According to rMGGAC, InMnVCl6 (P312) has a density of states within about 0.2 eV of the Fermi energy of 0.586 states/eV per atom, an electron spin polarization in an energy window around EF of 99.92 % and a largest on-site spin moment of 4.496 μB. According to r2SCAN+D3(BJ), 1T-PdSe₂ has a lowest optical-branch frequency at the BZ center (negative for an imaginary mode) of 125.1 cm-1.